DFT results

SiGe (F-43m) with Ga replacing 3.12% of the Si atoms (7.3×10²⁰ cm⁻³) (atomically ordered alloy, neutral dopants on a regular lattice, r2SCAN cell of the dopant-free crystal, SOC off) was studied in LAK on r2SCAN geometries (remark: the same calculation in HSE06 missed its lab check), where its m*_opt (holes) equals 0.335 mₑ and its unscreened Drude plasma energy equals 1.74 eV. Within TASK on r2SCAN geometries, Si3Ge:B (P-4m2, [B] = 2.5×10²⁰ cm⁻³, 0.694% of Si sites) (ordered alloy, periodic array of neutral dopants, site beside 4 Si, at the undoped r2SCAN lattice, site symmetry -42m, no spin-orbit coupling) (remark: the same calculation in HSE06 missed its lab check; another form is close in energy, and other methods may prefer it) is found to have a m*_opt (holes) of 0.288 mₑ and an unscreened Drude plasma energy of 1.10 eV. Within DFT-r2SCAN, bulk InAs (F-43m) in which C substitutes for 6.25% of the As (N_C = 1.1×10²¹ cm⁻³) (neutral dopants in a periodic supercell, lattice constants fixed at the undoped r2SCAN+rVV10 values, without SOC) (remark: the same calculation in HSE06 missed its lab check) is found to have a m*_opt (holes) of 0.523 mₑ and an unscreened Drude plasma energy of 1.71 eV. Within HSE06 on r2SCAN geometries, SiGe (F-43m) with B on 3.12% of the Ge sites (7.3×10²⁰ cm⁻³) (ordered alloy, periodic array of neutral dopants, at the undoped r2SCAN lattice, no spin-orbit coupling) (remark: this method missed its lab check) is found to have a m*_opt (holes) of 0.324 mₑ and an unscreened Drude plasma energy of 1.77 eV. Ta-doped 2H-MoTe2 (P63/mmc, 12.5% of Mo sites substituted, 1.6×10²¹ cm⁻³) (bulk layered structure, periodically repeated neutral impurities, r2SCAN+rVV10 lattice of the pure host, spin-orbit coupling not included) was studied in HSE06 on r2SCAN+rVV10 geometries (remark: this method missed its lab check; the band is ill-defined at some k-points; the mass is rough, as the band is strongly mixed; the sampled k-points may miss some valleys), where its m*_opt (holes) equals 1.22 mₑ and its unscreened Drude plasma energy equals 1.36 eV. 4H-SiC (P63mc) with Al on 2.78% of the Si sites (1.3×10²¹ cm⁻³) (periodic array of neutral dopants, site beside 4 C (hexagonal), at the undoped r2SCAN lattice, site symmetry 3m, no spin-orbit coupling) was studied in HSE06 on r2SCAN geometries (remark: this method missed its lab check; another form is close in energy, and other methods may prefer it), where its m*_opt (holes) equals 1.05 mₑ and its unscreened Drude plasma energy equals 1.33 eV. Within TASK on r2SCAN geometries, Si3Ge:B (P-4m2, [B] = 2.5×10²⁰ cm⁻³, 2.08% of Ge sites) (atomically ordered alloy, neutral dopants on a regular lattice, r2SCAN cell of the dopant-free crystal, SOC off) (remark: the same calculation in HSE06 missed its lab check) is found to have a m*_opt (holes) of 0.288 mₑ and an unscreened Drude plasma energy of 1.10 eV. diamond-cubic Si (Fd-3m) with 3.12% of its atoms replaced by B (1.5×10²¹ cm⁻³) (neutral dopants in a periodic supercell, undoped r2SCAN lattice parameters, without SOC) was studied in LAK on r2SCAN geometries (remark: the same calculation in HSE06 missed its lab check), where its m*_opt (holes) equals 0.410 mₑ and its unscreened Drude plasma energy equals 2.28 eV. Within LAK on r2SCAN+rVV10 geometries, tantalum-doped 2H-MoSe2 (P63/mmc) at a doping level of 6.7×10²⁰ atoms/cm³ (4.17% Mo-site substitution) (bulk layered structure, periodically repeated neutral impurities, r2SCAN+rVV10 lattice of the pure host, spin-orbit coupling not included) (remark: the same calculation in HSE06 missed its lab check; the sampled k-points may miss some valleys) is found to have a m*_opt (holes) of 1.07 mₑ and an unscreened Drude plasma energy of 0.930 eV. Within TASK on r2SCAN geometries, 4H-SiC:Ga (P63mc, [Ga] = 1.0×10²¹ cm⁻³, 2.08% of Si sites) (periodically repeated neutral dopants, h site coordinated by 4 C, r2SCAN lattice constants of the pristine host, site symmetry 3m, no SOC) (remark: the same calculation in HSE06 missed its lab check; another form is close in energy, and other methods may prefer it) is found to have a m*_opt (holes) of 1.14 mₑ and an unscreened Drude plasma energy of 1.11 eV. Within HSE06 on r2SCAN geometries, Si3Ge:Al (P-4m2, [Al] = 3.8×10²⁰ cm⁻³, 3.12% of Ge sites) (atomically ordered alloy, neutral dopants on a regular lattice, r2SCAN cell of the dopant-free crystal, SOC off) (remark: this method missed its lab check) is found to have a m*_opt (holes) of 0.338 mₑ and an unscreened Drude plasma energy of 1.24 eV. SiGe (F-43m) with Ga replacing 1.56% of the Ge atoms (3.7×10²⁰ cm⁻³) (atomically ordered alloy, neutral dopants on a regular lattice, r2SCAN cell of the dopant-free crystal, SOC off) was studied in DFT-r2SCAN (remark: the same calculation in HSE06 missed its lab check), where its m*_opt (holes) equals 0.302 mₑ and its unscreened Drude plasma energy equals 1.29 eV.